Compound, Symmetry, Case, Theory, "Mean phonon thermal conductivity κ_ph at room temperature for isotopically pure material (Boltzmann transport, HSE06) [W/m·K]", Fraction of the scattering of heat-carrying phonons arising from four-phonon (4ph) processes in an HSE06 Boltzmann transport calculation at room temperature [%], "Phonon mean free path at which the normalized cumulative κ_L reaches 0.5 (BTE with HSE06, T = 300 K) [nm]"
copper titanium tantalum oxide (Cu3TiTa3O11), Cc, temperature: 300, DFT-HSE06, 2.07, 17.4, 7.7
BeAl9BO16, R3m, "temperature: 300, grain: 20", DFT-HSE06, 19.58, 1.8, 78.5
KCaWReO8, I-4, temperature: 300, DFT-HSE06, 0.67, 23.2, 2.3
copper tantalum oxide (Cu2Ta4O11), C2/c, temperature: 300, DFT-HSE06, 2.60, 14.6, 7.7